- H-covered Ge(110), reaction SiH4(g) + H* → SiH3* + H2(g) (exchange with a surface group; the molecule's Si atom gives one of its own H atoms to the leaving group, and takes the surface's) at a surface Ge atom, 1.36 nm² cell: transition-state theory on HSE06-D3(BJ)//r2SCAN+rVV10 (remark: not checked against measurements; a lower path may exist) log10(rate/s⁻¹) per free site from the gas at 1 Torr, 300 °C -13.4, log10(rate/s⁻¹) per free site from the gas at 1 Torr, 400 °C -10.6, log10(rate/s⁻¹) per free site from the gas at 1 Torr, 500 °C -8.4, base-10 logarithm of the rate constant (s⁻¹) at 300 °C, with the adsorbed state as the initial state -6.7
- amorphous In-Ga oxide (In:Ga = 1:2), O atom (bonded to 1 In and 2 Ga; 3.24 Å from the defect) at interstitial H (charge +1; as a hydroxyl; nearest metals Ga at 2.5 Å, Ga at 2.5 Å, Ga at 2.7 Å, Ga at 3.3 Å and Ga at 3.5 Å): DFT-r2SCAN (remark: not checked against measurements; a learned potential made the glass; without the cell's charged background, about 0.2 eV higher per unit of positive charge; with the core hole its sign may differ) initial-state chemical shift of the O 1s binding energy from its mean in the defect-free film 0.07 eV, O 1s binding energy shift in the initial-state approximation, relative to the same atom without the defect 0.23 eV
- baddeleyite (zirconia), Pd_{Zr}, charge -2, atom: O with 3 Zr at 2.04 to 2.17 Å, 3.1 Å from the defect: DFT-r2SCAN ground-state Bader charge of O -1.30 e, defect-induced change in the Bader charge on oxygen 0.06 e
- beta-silicon nitride, (Ti_{Si}–H_{i}) defect complex, charge state -1, Cs symmetry: HSE06 at r2SCAN's lattice H–Ti bond length at the defect 1.726 Å
- clean Si(001)-2×1, strained by −3.0% in its plane, reaction P (adatom) + Si (top layer) → P (top layer) + Si (adatom) (an adatom's exchange into the top layer), 2.22 nm² cell: RPBE//r2SCAN+rVV10 (remark: not checked against measurements) reaction energy 0.28 eV, ΔEr (product at best site found) -0.15 eV
- gaseous TaI5: PBE0-D3(BJ) magnitude of the electric dipole moment, μ 0.00 D, E(HOMO) -7.27 eV, theoretical ε_LUMO − ε_HOMO 3.41 eV, zero-point energy (ZPE) 8.3 kJ/mol, molar entropy in the standard state at 298 K 478 J/(mol K)
- monoclinic HfO2 (P21/c), In migration by the interstitial mechanism, path: the lowest for long-range travel within one plane, charge +1: DFT-PBEsol (remark: a rival form or path lies close; not checked against measurements) migration volume ΔVm = ∂Em/∂P 3.8 Å^3, ∂Em/∂ε_biax in the (001) plane, tensile strain positive -170 meV/%, dE_m/dε (uniaxial stress ∥ [100], tensile ε > 0) -45 meV/%
- amorphous Al2O3 with 7.2 OH per nm², isopropoxodimethylaluminium adsorbed on a full inhibitor layer of acetylacetone (enol) (bound by Hacac + OH* → C5H7O2* + H2O; 3.6 per nm²), 1.11 nm² cell: transition-state theory on HSE06-D3(BJ)//r2SCAN+rVV10 (remark: not checked against measurements; one patch of a glass that a learned potential made; the slab has a lower form; with estimated vibrations) Arrhenius desorption activation energy of the intact molecule at 250 °C 1.53 eV, log10 of the molecular desorption rate constant in s⁻¹ at 150 °C 3.2, log10 of the molecular desorption rate constant in s⁻¹ at 250 °C 6.7, log10 of the molecular desorption rate constant in s⁻¹ at 350 °C 9.1
- hydrogenated amorphous silicon carbonitride (SiCN:H) with 39% H (modelled as Si36N22C28H54), one Xe atom, at one cell's lowest site, centred 2.69 Å from the nearest atom of the undisturbed glass, closest contact Xe to H 2.78 Å: r2SCAN+rVV10 (remark: not checked against measurements; the glass is a bond-switching model) solution energy (relative to the free gas, negative if bound) -0.23 eV, ΔZPE of dissolution 0.01 eV
- CH3CH2CH2(ads) → CH3CHCH2(ads) + H(ads) on hexagonal MoSi2(10-11) (Si termination): RPBE//rev-vdW-DF2 (remark: the surface itself rearranges; the barrier may be too low, as DFT didn't follow the whole path) forward activation barrier from the adsorbed reactant 1.61 eV
- elementary step WO(OH)* + * → WO* + OH* on W(110): rev-vdW-DF2 (remark: this method puts whole depositions too far uphill) ΔE_rxn (species adsorbed separately) 0.76 eV
- gaseous MoCl(CO)3⁺, triplet, cation of: tricarbonylchloromolybdenum: ωB97X-D3(BJ) Mo partial atomic charge (Hirshfeld) 0.65 e, Cl partial atomic charge (Hirshfeld) -0.07 e, lowest Hirshfeld charge on any carbonyl ligand 0.12 e, highest q_Hirshfeld among the carbonyl ligands 0.19 e, unpaired spin population on molybdenum from Hirshfeld analysis 1.37, unpaired spin population on chlorine from Hirshfeld analysis 0.20
- amorphous InGaZnO4 generated with a cooling rate of 3 K/ps, O atom (bonded to 1 In, 1 Ga and 1 Zn; to 1 In, 1 Ga and 2 Zn without the defect; 2.84 Å from the defect) at an O vacancy (charge 0; the missing O was bonded to 1 In and 2 Ga; nearest metals Ga at 1.7 Å, In at 1.9 Å, Ga at 2.4 Å, In at 3.3 Å and Ga at 3.4 Å): DFT-r2SCAN (remark: not checked against measurements; a learned potential made the glass; with the core hole its sign may differ) initial-state chemical shift of the O 1s binding energy from its mean in the defect-free film -0.09 eV, O 1s binding energy shift in the initial-state approximation, relative to the same atom without the defect -0.15 eV
- gaseous RhOBr, name: bromooxorhodium: binary-encounter-Bethe (BEB) theory on Hartree-Fock orbitals with an ωB97M-V threshold (remark: not checked against measurements; its ionization threshold is unsure; Hartree-Fock's electronic state may differ from DFT's) peak electron-impact TICS 9.84 Å², electron ionization (EI) cross-section peak energy 76 eV
- the gas-phase dissociative electron attachment e⁻ + PHF → PF + H⁻: ωB97M-V//ωB97X-D3(BJ) (remark: not checked against measurements) reaction threshold energy from thermochemistry at 0 K 2.35 eV
- elementary step RuH(PF2)2(PF3)* + * → RuH(PF2)(PF3)* + PF2* on Ru(0001): r2SCAN+rVV10//rev-vdW-DF2 (remark: the same calculation in rev-vdW-DF2 missed its lab check; an earlier saddle may be higher) forward activation barrier from the adsorbed reactant 0.50 eV
- gaseous MgCl(NHtBu): PBE0-D3(BJ) Mg-Cl bond length (central atom to ligand) 2.187 Å, Mg-N bond length (central atom to ligand) 1.884 Å, partial charge on the central Mg from IAO population analysis 1.60 e, QTAIM atomic charge q(Mg) at the central atom 1.69 e
- isolated Y atom on defective free-standing ML 1H-NbS2 (one V_S, upper S sublayer), deposited from above, final relaxed position: rev-vdW-DF2 (remark: the same calculation in r2SCAN+rVV10 missed its lab check) z − z_mid, with z_mid the mid-plane of the sheet 2.51 Å
- P21/c monoclinic phase of ZrO2 with Fe dopants at 12.5% of cation sites and charge-neutralizing O vacancies at 3.12% of sites, unstressed, disorder represented by a single Zr28Fe4O62 quasirandom cell: r2SCAN+rVV10 calculated density 5.680 g/cm^3, effective polar vibrational mode frequency 336 1/cm
- the gas-phase reaction SeMe(NiPr2) → SeMe + NiPr2: a collision-limit estimate on CCSD(T)//PBE0-D3(BJ) (remark: not checked against measurements) log10 of an upper bound on the high-pressure rate constant in s⁻¹ at 200 °C -2.4, log10 of an upper bound on the high-pressure rate constant in s⁻¹ at 300 °C 1.4, log10 of an upper bound on the high-pressure rate constant in s⁻¹ at 400 °C 4.0
- clean NiSi(010) (Pnma setting, b the shortest axis), etch step XeF2(g) → 2 F (each on 1 Si) + Xe (on 1 Ni) (XeF2 breaking its Xe-F bond), surface unit cell of 1.13 nm²: r2SCAN+rVV10 (remark: not checked against measurements; no saddle was found; the surface is metastable, as it has a lower form) energy barrier from the start of the reaction path 0.00 eV
- subsurface H_i in Mo(110), H coverage 10.7 atoms/nm² (6 per cell), most weakly bound atom at its most stable subsurface site within 2.15 Å of the surface, the rest staying adsorbed: rev-vdW-DF2 max. host atom displacement (combined effect of all H in the cell) 0.18 Å, substrate deformation energy per supercell caused by all its H atoms 0.45 eV
- gaseous Sc((CH3)3CNH)Cl2: ωB97X-D3(BJ) μ_tot 5.06 D
- gas-phase ligand exchange Ni(CH2CHCH2)Cp + Al(CH3)2Cl → NiCpCl + Al(CH2CHCH2)(CH3)2: collision-limit rate theory on PBE0-D3(BJ)//ωB97X-D3(BJ) (remark: not checked against measurements; no saddle was found, and the real rate may be far lower; one step's saddle wasn't found in DFT; needs a change of spin, so may be far slower) log₁₀ k∞ at 100 °C (upper limit, triplet PES, k∞ in cm³ molec⁻¹ s⁻¹) -19.5, log₁₀ k∞ at 200 °C (upper limit, triplet PES, k∞ in cm³ molec⁻¹ s⁻¹) -17.2, log₁₀ k∞ at 300 °C (upper limit, triplet PES, k∞ in cm³ molec⁻¹ s⁻¹) -15.6, log₁₀ k∞ at 400 °C (upper limit, triplet PES, k∞ in cm³ molec⁻¹ s⁻¹) -14.6